Simulation summary

Compound & Space group & Functional & Result \\
\hline
Ba2SiS4 & Ama2 & r2SCAN+rVV10 & hole mass (along c) 1.5 m_e; hole mass (along b) 1.8 m_e; hole mass (along a) 2.2 m_e \\
HfDy$_2$Cs$_2$S$_6$ & C2/m, No. 12 & r2SCAN+rVV10 & hole mass (along b) 0.57 m_e; hole mass (along a) 0.60 m_e; hole mass (normal to the ab plane) 32 m_e \\
C$_{16}$H$_{13}$NO$_5$S$_2$Se & P2$_1$, No. 4 & r2SCAN+rVV10 & hole mass (along b) 14 m_e; hole mass (normal to the bc plane) 31 m_e \\
magnesium hydride (MgH$_2$) & Pnma, No. 62 & r2SCAN & hole mass (along a) 0.33 m_e; hole mass (along b) 0.72 m_e; hole mass (along c) 1.5 m_e \\